With DFT-r2SCAN, we obtain for the La3CoInS7 (10-10) surface [P63, #173] (terminated by S over S and La, from the bulk band edges) an electron affinity of 4.69 eV. With r2SCAN with HSE06 band edges, we obtain for F(O) in BiCuW2O8 [P-1, #2] (site 2i at 0.5 0.73 0.92) (remark: further charges may be stable) a spectral width of the emission at room temperature (h⁺ capture, initial q = 0) of 0.53 eV. Calculations on V(Dy)^{0} in dysprosium arsenide [Fm-3m, #225] (Dy-rich) with DFT-r2SCAN yield a defect formation energy of 6.83 eV. Calculations on the Li2CuAs (10-10) surface [P63/mmc, #194] (terminated by half a plane of Cu over Li2As) with DFT-r2SCAN yield a surface formation energy of 0.76 J m⁻². Calculations on V(Zn) in Zn2WO4 [C2/c, #15] with r2SCAN with HSE06 band edges yield a zero-phonon line (ZPL) for hole capture at q = -1 of 0.95 eV, a lattice relaxation energy for hole capture by the -1 charge state of 0.22 eV, an emission peak energy for radiative hole capture in charge state -1 of 0.73 eV and a spectral width of the emission at room temperature (h⁺ capture, initial q = -1) of 0.25 eV. Calculations on Zn vacancy in orthorhombic ZnGeN2 [Pna21] with r2SCAN with HSE06 band edges yield a number of singly occupied orbitals in the -1 charge state of 1 and a number of singly occupied orbitals in the -2 charge state of 0.00. With r2SCAN+rVV10 with HSE06 band edges, we obtain for N(S) in Sr3Te2S [I4/mmm, #139] an emission bandwidth at room temperature for electron capture by a center of charge 0 of 0.45 eV. With r2SCAN+U+rVV10, we obtain for the AgCoF6 (010) surface [P-1, #2] (terminated by F over F and F, from the bulk band edges) a VBM depth below vacuum of 9.19 eV. Calculations on the MgHg3S4 (110) surface [P-43m, #215] (terminated by MgHgS2 over Hg2S2, from the bulk band edges) with DFT-HSE06 yield a VBM depth below vacuum of 6.33 eV. With DFT-HSE06, we obtain for N(O) in magnesium metastannate [R3c, #161] a (3+/2+) thermodynamic transition level above the valence band edge of 1.09 eV, a (3+/2+) thermodynamic transition level below the conduction band edge of 3.06 eV, a (0/-) thermodynamic transition level above the valence band edge of 2.76 eV and a (0/-) thermodynamic transition level below the conduction band edge of 1.39 eV. With DFT-r2SCAN, we obtain for a dilute Sc impurity in Hf2Ga [I4/mcm, #140] (remark: it replaces Hf) an enthalpy of solution at saturation of 0.48 eV and a ΔV on adding the solute of 2.1 Å³ per solute atom. With DFT-HSE06, we obtain for the BaCoO2 (10-10) surface [P3121, #152] (terminated by half a plane of CoO over CoO, from the bulk band edges) a VBM depth below vacuum of 4.64 eV. Calculations on V(Ta) in cubic double perovskite Ba2ScTaO6 (in the growth that favours it most) with r2SCAN with HSE06 band edges yield a defect formation energy at mid-gap of 3.17 eV. Calculations on Br(Se) in NaSmSe2 [R-3m, #166] (in the growth that favours it most) with r2SCAN+rVV10 with HSE06 band edges yield a defect formation energy at mid-gap of -0.37 eV. With r2SCAN with HSE06 band edges, we obtain for Cl on O's site in SrAl2O4 [P63] (site 6c at 0.21 0.42 0.82, in the growth that favours it most) a defect formation energy at mid-gap of 1.40 eV. With DFT-r2SCAN, we obtain for the AgHgPS4 (010) surface [Pc, #7] (terminated by S over HgS) a change in distance of the outermost S atoms from the slab midplane on relaxation of -0.02 Å. Calculations on the Zr3IrS (100) surface [Cmcm, #63] (terminated by Zr3IrS over Zr3IrS) with DFT-r2SCAN yield a surface formation energy of 1.92 J m⁻². With DFT-r2SCAN, we obtain for the (101) surface of Zn2GeAs4 [Pnma] (ending in Zn2As over As) a surface formation energy of 0.55 J m⁻². Calculations on the SrYAgTe3 (011) surface [Cmcm, #63] (terminated by Ag over Te, from the bulk band edges) with DFT-HSE06 yield a VBM depth below vacuum of 5.45 eV. With DFT-r2SCAN, we obtain for the Ba2Nb5O9 (101) surface [P4/mmm, #123] (terminated by half a plane of NbO over BaNbO) a surface formation energy of 1.77 J m⁻². With DFT-r2SCAN, we obtain for a random alloy of Zr1.25Sc3.75Si3 [P63/mcm] a formation energy from the elements of -0.81 eV/atom. Calculations on the BaAl2Te4 (210) surface [P4/nbm, #125] (terminated by BaTe (out of BaAl2Te2) over Te, Al2Te (out of BaAl2Te2) and Te) with r2SCAN+rVV10 yield a change in distance of the outermost Te atoms from the slab midplane on relaxation of 0.02 Å and a change in distance of the outermost Ba atoms from the slab midplane on relaxation of -0.56 Å. Calculations on O hopping between interstitial positions in SrBi2O6 [P-31m, #162] (path: the easiest) with HSE06 on a learned potential's paths yield a diffusion energy barrier of 1.84 eV. Calculations on the beta-copper(I) iodide (10-10) surface [P63mc, #186] (terminated by CuI over CuI, from the bulk band edges) with DFT-HSE06 yield a VBM depth below vacuum of 5.56 eV. As measured, CuI (F-43m) has an ionisation energy of 6 eV (photoemission threshold).